First-principles data

Crystal  Symmetry  Theory  Computed band gap [eV]  measured
Lu2CuPS2  R3m, #160  DFT-HSE06  1.10  -
NaHfF5  Fmm2, #42  DFT-HSE06  8.13  -
Ga2Al4O9  C2/m  DD-r²SCANH with spin-orbit coupling  7.24  -
BeSiN2  Cm, #8  DFT-HSE06  5.30  -
Na2HgCl4  Cmmm, #65  DFT-HSE06  3.74  -
CoCrMoO6  P42nm, #102  r²SCAN+rVV10  0.17  -
Ca6Nb2S11  P-3, #147  DFT-r2SCAN  2.11  -
NH4H2PO2  Cmme, #67  DFT-HSE06  6.66  -
CaCd2As2  P-3m1, #164  HSEsol  0.97  -
LaCo3Cu2  P6/mmm  DFT-r2SCAN  0.00  -
CoSc2CrO6  R3, #146  DFT-PBE  0.82  -
Li3Mg2Hf2B2  P-6m2, #187  DFT-r2SCAN  0.00  -
ScTiW2B6  I41md  DFT-r2SCAN  0.00  -
MnFeSiO4  P21  r²SCAN+U  2.86  -
BeSi2N2Br4  P21, #4  DFT-r2SCAN  4.79  -
Li2B4O7  I41cd, #110  an optimally tuned hybrid  9.91  optical gap 7.3 eV (absorption edge)